First-principles data

Task: estimate the binary-encounter-Bethe (BEB) theory on Hartree-Fock orbitals with an ωB97M-V threshold result for gaseous AlFI (name: fluoroiodoaluminium) (remark: not checked against measurements).
Answer: total electron-impact ionization cross section Q_ion(70 eV) 8.76 Å², total electron-impact ionization cross section Q_ion(100 eV) 8.18 Å², total electron-impact ionization cross section Q_ion(200 eV) 6.18 Å², total electron-impact ionization cross section Q_ion(500 eV) 3.53 Å² and total electron-impact ionization cross section Q_ion(1000 eV) 2.12 Å²

Q: What does r2SCAN-D4//ωB97X-D3(BJ) give for the gas-phase dissociative electron attachment e⁻ + GeCl3(OPh) → GeCl2(OPh) + Cl⁻ (remark: not checked against measurements)?
A: The thermochemical threshold Eth(0 K) is 0.17 eV.

Q: What does RPBE give for zirconium-on-aluminum-site plus aluminum monovacancy pair in Zr₄Al₃ (P6/mmm) (remark: not checked against measurements)?
A: The binding energy (Al vacancy and Zr on Al's site, energy cost of separating the pair) is 0.78 eV.

Task: estimate the detailed balance with unit sticking on r2SCAN+rVV10//rev-vdW-DF2 result for Si-terminated Mo₃Si(110) slab with adsorbed cyclo[CH(SiH₃)CHCHCHCH] (remark: the same calculation in rev-vdW-DF2 missed its lab check on binding energies).
Answer: base-10 logarithm of the desorption rate constant in s⁻¹ at 200 °C -3.5, base-10 logarithm of the desorption rate constant in s⁻¹ at 300 °C 0.4 and base-10 logarithm of the desorption rate constant in s⁻¹ at 400 °C 3.2

Q: What does rev-vdW-DF2//r2SCAN+rVV10 give for the reaction N-H* + AlHMe2 → N-AlMe2* + H2 (AlHMe2 = hydridodimethylaluminium) on amorphous Si₃N₄ with surface densities of 4.3 NH₂ and 4.3 NH per nm² (simulation cell cross-section 1.16 nm²) (remark: not checked against measurements; its edge-sharing tetrahedra may be unusually reactive; one patch of a glass that a learned potential made; the slab has a lower form)?
A: The E(separated products) − E(separated reactants) is -1.93 eV.

Q: What does LDA on r2SCAN+rVV10 geometries give for a free-standing (111) film of 3 cation layers cut from polar orthorhombic (Pca21) ZrO2 (polar axis c, in-plane lattice relaxed, with areas as cut, bare, faces named by its polarization as cut) (remark: not checked against measurements)?
A: The energy of the parent bulk crystal relative to the bulk monoclinic (P21/c) phase is 40.1 meV per cation.

Task: estimate the PBEsol at r2SCAN's lattice result for the hydrogen interstitial complexed with tin on a lattice site in c-silicon (trigonal C_3v center, charge q = -1).
Answer: H–Si bond length at the defect (64-site supercell, single k-point) 1.657 angstrom

Q: What does HSE06 ΔSCF on r2SCAN+rVV10 geometries give for an Al atom (bonded to 3 C, and to O of the surface) of intact adsorbed AlMe3 on low-cristobalite SiO₂ (101) facet terminated by single silanols at 4.9/nm² (at a coverage of 0.61/nm²) (remark: its lab check passed, but had no case like this; its calibration, in a metal, may not carry over)?
A: The EB(Al 2p3/2) (adsorbate-free surface E_vac = 0, calibrated to one experimental line) is 77.95 eV.

Task: estimate the r2SCAN+rVV10 result for interstitial H in zinc-blende InP (F-43m).
Answer: closest hydrogen–phosphorus distance, charge state +1 1.39 angstrom and closest hydrogen–indium distance, charge state -1 2.09 angstrom

Task: estimate the transition-state theory on r2SCAN+rVV10 result for the reaction HfCp(NMe2)3 → C11H22HfN3* + H* (by C-H scission; HfCp(NMe2)3 = (cyclopentadienyl)tris(dimethylamido)hafnium) at a full inhibitor layer of bis(dimethylamino)dimethylsilane (bound by SiMe2(NMe2)2 → SiC6H17N2* + ½ H2; 1.9 per nm²), less one molecule per cell, on bare Ru(0001) slab (1.57 nm² supercell, gas pressure 10 Pa) (remark: not checked against measurements; with estimated vibrations).
Answer: Arrhenius activation energy for reaction from the adsorbed state (250 °C) 0.55 eV, log10 of the forward prefactor in s⁻¹ at 250 °C, with the adsorbed state as the initial state 13.1, common logarithm of the forward reaction rate coefficient (per second, from the adsorbed state) at 250 °C 7.8, log10(k_−1/s⁻¹) for the reverse step at 250 °C 4.4 and log10 of the reaction probability per impingement at T = 250 °C 0.0

Task: estimate the LAK on r2SCAN geometries result for an O atom (bonded to 1 Ga and 3 Zn; 3.45 Å from the defect) at an O vacancy (charge +2; the missing O was bonded to 1 Ga and 2 Zn; nearest metals Zn at 1.9 Å, Zn at 2.0 Å, Ga at 2.2 Å, Zn at 3.3 Å and Ga at 3.5 Å) in low-density amorphous InGaZnO₄ (5.24 g/cm³) (remark: such values missed their lab check; a learned potential made the glass).
Answer: ¹⁷O NMR quadrupolar coupling parameter C_Q 1.73 MHz

Task: estimate the RPBE//rev-vdW-DF2 result for the elementary step H₂O* + Cl* → HCl* + OH* on β-Mo₂N(001) with mixed Mo/N termination (remark: not checked against measurements).
Answer: reaction energy at infinite separation of the adsorbed species 1.32 eV

Q: What does r2SCAN-D4//ωB97X-D3(BJ) give for the gas-phase dissociative ionization e⁻ + SnF(OH) → Sn(OH) + F⁺ + 2 e⁻ (remark: not checked against measurements)?
A: The thermochemical threshold Eth(0 K) is 22.86 eV.

Q: What does CCSD(T)//ωB97X-D3(BJ) give for electron-impact ion-pair formation from gas-phase PF₅ giving PF₄⁺ and F⁻ (remark: not checked against measurements)?
A: The thermochemical threshold Eth(0 K) is 9.77 eV.

Q: What does ωB97M-V without VV10//ωB97X-D3(BJ) give for gaseous PtS2 (name: platinum disulfide) (remark: spin-contaminated)?
A: The permanent dipole moment is 0.02 D.

Q: What does ωB97M-V//r2SCAN+rVV10 give for the reaction O-H* + MoO2Cl2 → O-MoO2Cl* + HCl at a full inhibitor layer of hexamethyldisilazane (bound by SiMe3(NHSiMe3) + H* → SiC3H9* + SiC3H11N; 2.7 per nm²) on a-Al₂O₃ with an OH site density of 7.2 sites/nm² (simulation cell cross-section 1.11 nm²) (remark: not checked against measurements; one patch of a glass that a learned potential made; the slab has a lower form)?
A: The E(separated products) − E(separated reactants) is 0.23 eV.

Q: What does HSE06 give for free-standing monolayer GaSe?
A: The calculated bandgap energy (Eg) is 2.85 eV.

Q: What does PBE0-D3(BJ)/SMD//B3LYP-D4 with no outer waters and a literature proton hydration energy give for the aqueous equilibrium [RuO2(OH)(H2O)2]⁺ ⇌ [RuO(OH)4] + H⁺ (remark: the same calculation in ωB97M-V/SMD missed its lab check; the method's mean absolute error on like measurements is 4.1 log units; a closed shell was kept, though an open one is lower)?
A: The acid ionization constant (pK_a) at 25 °C is -9.8.

Task: estimate the B3LYP-D4/C-PCM with no outer waters result for [Si(OH)₄] (solvent: water) (tetrahedral coordination, spin singlet).
Answer: silicon–hydroxide bond length 1.635 angstrom

Q: What does transition-state theory on ωB97M(2)//PBE0-D3(BJ) give for the gas-phase reaction VOCl3 + H2O → VOCl2(OH) + HCl (remark: not checked against measurements; the barrier from the reactants' complex may be much higher)?
A: The log10 k_eff (s⁻¹) per molecule at 100 Pa co-reactant pressure and 200 °C is -4.2, the log10 k_eff (s⁻¹) per molecule at 100 Pa co-reactant pressure and 300 °C is -2.9 and the log10 k_eff (s⁻¹) per molecule at 100 Pa co-reactant pressure and 400 °C is -2.0.

Task: estimate the PBEsol+SOC + Landauer transport result for the Σ79 (10 7 3)[-111] symmetric tilt grain boundary in bcc W (remark: the same calculation in r2SCAN missed its lab check).
Answer: RA product 1.40 fΩ m², mean reflection coefficient for electrons 52.1 % and area-normalised Landauer conductance, G/A 0.3710 ×10¹⁵ S/m²

Task: estimate the RPBE//r2SCAN+rVV10 result for the etch step *IrCl3 + *Cl → IrCl4(g) (the Ir is an adatom, and takes Cl from the terrace) on Ir(111) with a terrace Cl coverage of 5.9 nm⁻² (1.02 nm^2 surface supercell) (remark: not checked against measurements; the open-shell product is less sure).
Answer: maximum energy climb along the path through desorption, from any state to a later one 1.87 eV

Task: estimate the optB88-vdW//r2SCAN+rVV10 result for the reaction C2H5O* → C2H5* + O* at a full inhibitor layer of ethanol (bound by EtOH → C2H5O* + ½ H2; 4.7 per nm²) on bare Cu(111) (1.48 nm² cell) (remark: r2SCAN+rVV10 missed its lab check on layers' densities and losses; the products may lie far above their lowest places).
Answer: energy of reaction to the adsorbed products 1.04 eV

Q: What does HSE06 give for molybdenum substituting for boron in zinc-blende boron nitride (net charge: +1, number of unpaired electrons: 2) (remark: from a small supercell, whose images affect the defect strongly)?
A: The shortest Mo–N distance around Mo (×4) is 1.85 angstrom and the longitudinal force constant ΦL(Mo–N) for the 4 N atoms nearest to Mo is 27.8 eV/Å².